Calculated properties

AM05 run on ordered MnP0.5As0.5(010) slab (space group Pmc2_1), 17.7 Å thick film (remark: doubtful: it includes the strain energy of another functional's geometry) finished: surface energy = 2.26 J/m2
PET-MAD-S 1.6 (machine-learned potential) run on Ge1 Si1 Ti1(010) slab (space group P2_1/c), 7.3 Å thick film finished: surface energy = 1.80 J/m2